First-principles data

Compound; Symmetry; Theory; Result
triclinic MgGe₂O₅; P1̄, triclinic; DFT-r2SCAN; "C24 11.9 GPa; C25 11.5 GPa; C26 -43.6 GPa; C34 -11.7 GPa; C35 21.1 GPa; C36 -14.3 GPa"
tetragonal Cs₂KMg₂F₇; I4/mmm, tetragonal; DFT-r2SCAN; "absolute value of the nuclear quadrupole coupling constant of potassium 0.174 MHz; highest K NQR frequency 0.087 MHz; principal EFG component Vzz at the Mg site -1.00 ×10²¹ V/m²; EFG asymmetry parameter η at the Mg site 0.00; absolute value of the nuclear quadrupole coupling constant of magnesium 4.79 MHz; highest Mg NQR frequency 1.44 MHz"
monoclinic KPuO(PO₄); C2/c, monoclinic; r2SCAN+U; E_f -2.92 eV atom⁻¹
cubic NbRuRhZn; F4̄3m, cubic; DFT-r2SCAN; "modulus of elasticity in shear 100 GPa; Young's modulus 263 GPa; Poisson ratio 0.31; crystallographic density Dx 10.4 g/cc; hydrostatic bulk modulus 235 GPa; universal elastic anisotropy index 0.15"
YMgZr2N; P4/mmm; DFT-r2SCAN; density of states at the Fermi level 0.49 per eV per atom
tetragonal La₅SnBi₄; I4/m, tetragonal; r2SCAN+rVV10; "EF-referenced center of mass of the occupied Sn 5p partial DOS -0.76 eV; 6s-projected electron count per Bi site in the occupied bands 1.6; EF-referenced center of mass of the occupied Bi 6s partial DOS -10.00 eV; 6p-projected electron count per Bi site in the occupied bands 3.7; EF-referenced center of mass of the occupied Bi 6p partial DOS -1.49 eV"
hexagonal Zr₅TiZn₃; P6₃/mcm, hexagonal; DFT-r2SCAN; ρλ product along the least favorable axis 71.5 ×10⁻¹⁶ Ω m²
monoclinic Li₃CuF₇; Cm, monoclinic; r2SCAN shifted to the HSE06 gap; "calculated absorption onset energy minus bandgap 0.08 eV; direct absorption onset at α = 10 μm⁻¹ 1.03 eV; direct optical absorption coefficient α at λ = 589 nm 8.8 per μm; ideal PCE at 0.5 μm absorber thickness (direct transitions only) 27.9 %"
tetragonal MnTaMoO₆; P4₂nm, tetragonal; r2SCAN+U; magnetic moment 0.00 Bohr magnetons per atom
monoclinic Ce₂EuSi₂S₈; Cc, monoclinic; DFT-HSE06; calculated minimum direct energy gap 2.40 eV
V6NiSi; Pm-3; DFT-r2SCAN; density of states at the Fermi level 1.12 per eV per atom
hexagonal CaPd₃Sn₂; P6/mmm, hexagonal; DFT-r2SCAN; "abs. cross section per particle volume (small sphere in water, 400–700 nm) 22 μm²/μm³; abs. cross section per particle volume (small sphere in water, 700–1350 nm) 7.5 μm²/μm³"